[HLE17] ScHfTaO6 (space group P-31c): hole eff. mass (directional harmonic avg.) = 1.345 m₀
[PBEsol+SOC] HgTe (space group P42/mnm) (remark: doubtful: the gap is so narrow that the bands may be crossed or inverted): theoretical min. direct gap = 0.056 eV [experiment: HgTe (F-43m): band gap 0.0 eV (300 K)]
[evGW0@PBEsol] NaF5 (space group I41/amd), at 5 GPa: theoretical min. direct gap = 2.001 eV, median of the optical transition energies = 2.336 eV
[GW (G0W0@PBE)] scheelite-type WCaO4: theoretical min. direct gap = 6.066 eV